compound, system, theory, remark, desorption energy E_des of the volatile product [eV]
"Si0.5Ge0.5(100)-(2×1), with one H on each dimer atom", "etch step (*Si)SiH3 + *Ge-H → *Si-*Ge + SiH4(g) (SiH4 leaving, with a neighbour's H; once the site has reacted with 2 H2), at the Si that starts bonded to H at 1.48, H at 1.49, H at 1.49 and Si at 2.35 Å, whose 2.35 Å bond breaks, 1.22 nm² cell", HSE06-D3(BJ)//r²SCAN+rVV10, r2SCAN+rVV10 missed its lab check on desorption; a better way to the gas may need less; may include the relief of strain in an etched pit; one random arrangement of the alloy, 0.33